DFT results

HSE predicts that NbVWO8 (space group Cm) has a calculated band-gap energy of 2.43 eV.
mBJ gives CdHg2Zn2S5 (space group No. 44) (+1.5% biaxial strain in the (010) plane, other dimensions held) an electron effective mass m* of 0.23 m_e.
GW (G0W0@PBE) gives cubic BaZrO3 (+1.6% biaxial strain in the (110) plane) a calculated smallest direct gap of 4.559 eV. Experimentally, unstrained BaZrO3 (cubic perovskite, Pm-3m) has a smallest direct gap of 5.3 eV (Γ-Γ).
GGA-PBE predicts that Ti3Hf2C2N3 (space group No. 160) (+2.4% biaxial strain in the (0001) plane, other dimensions held) has a calculated band-gap energy of 0.00 eV.
GGA-PBE predicts that NiCu2Al (space group No. 10) (-0.5% biaxial strain in the (001) plane) has a maximum first-shell bond length around nickel of 2.716 Å.
GGA-PBE predicts that ScInN2 (space group R-3m) (+2% biaxial strain in the (0001) plane) has a lattice parameter a of 3.351 Å, a c-axis lattice parameter of 15.60 Å, a theoretical density of 6.164 g cm⁻³, a mean NN distance of 2.312 Å, a minimum distance from In to its nearest neighbors of 2.372 Å and a maximum first-shell bond length around indium of 2.372 Å.
GGA-PBEsol predicts that an isolated sheet of CaCl2 (+3% uniaxial strain in its plane, at right angles to a shortest lattice vector, other dimensions held) has an E_vac − E_VBM of 8.09 eV.
r²SCAN gives Cr2CoV6O18 (space group No. 2) a magnetic moment per atom of 0.33 μB per atom.
GGA-PBEsol predicts that Li2TaAsO6 (space group No. 148) (remark: without LO-TO splitting) has a maximum zone-center phonon frequency (no LO-TO splitting) of 870 cm⁻¹.
GGA-PBE predicts that Sr2TiIrS6 (space group I4/m) (at 1.5 GPa) has a lattice parameter a of 6.255 Å, a c-axis lattice parameter of 10.49 Å, a theoretical density of 4.918 g cm⁻³, a mean NN distance of 2.499 Å, a minimum distance from Ir to its nearest neighbors of 2.349 Å and a maximum first-shell bond length around iridium of 2.508 Å.
HSE06@PBE gives an isolated sheet of As4P3I3 (remark: doubtful) an E_vac − E_VBM of 5.59 eV.
GGA-PBEsol predicts that TiCrN2 (space group No. 166) (at 4.5 GPa) has a magnetic moment per atom of 0.50 μB per atom.
rigid-ion Morse (force field) gives SrAl2ZrO6 (space group No. 155) (at 4 GPa) a volume of 10.2 Å3/atom.
WC predicts that LuNbO4 (space group No. 13) (remark: doubtful: it includes the strain energy of another functional's geometry) has an enthalpy of formation of -3.39 eV atom⁻¹.
GGA-PBE predicts that PbCP2H5I3 (space group No. 38) has a calculated band-gap energy of 0.74 eV.
WC gives Mg2SbI (space group No. 187) (at 0.5 GPa) an electronic density of states at the Fermi level N(EF) of 0.110 states/eV per atom.
GGA-PBEsol gives InGa2PBi2 (space group No. 119) an average DOS within approximately ±0.2 eV of the Fermi level of 0.158 states/eV per atom.
DFT-LDA predicts that HgSnSe3 (space group No. 156) (+1.2% uniaxial strain along [11-20]) has a volume of 23.7 Å3/atom.
GGA-PBEsol gives Ga4Br7 (space group No. 166) (+1.5% biaxial strain in the (0001) plane, other dimensions held) a calculated band-gap energy of 1.74 eV.
revPBE predicts that Sc2AgTiN4 (space group No. 187) (-0.5% biaxial strain in the (0001) plane) has an average DOS within approximately ±0.2 eV of the Fermi level of 0.181 states/eV per atom, an elastic strain energy of 0.342 meV atom⁻¹ and an avg. in-plane stress (+ = tension) of -1.336 GPa.
r2SCAN+rVV10 predicts that Al2B4N5As (space group Cm) (remark: doubtful: the cells may differ in a second way, such as a distortion that only some of them made, so their differences needn't come from the stated change) has an As-site bond length averaged over the 3 nearest neighbours of 2.052 Å.
PET-MAD-S 1.6 (machine-learned potential) gives ordered RbCl0.8I0.2 (space group No. 123) a volume of 37.9 Å3/atom.
PET-OMAD-S (machine-learned potential) gives TiWO5 (space group No. 25) (-0.8% uniaxial strain along [010]) a volume of 13.0 Å3/atom.
GGA-PBEsol predicts that spinel ZnCr2O4 (+2.4% biaxial strain in the (001) plane, other dimensions held) (remark: not the ground state) has a mean NN distance of 2.000 Å, a minimum distance from Zn to its nearest neighbors of 2.013 Å and a maximum first-shell bond length around zinc of 2.013 Å.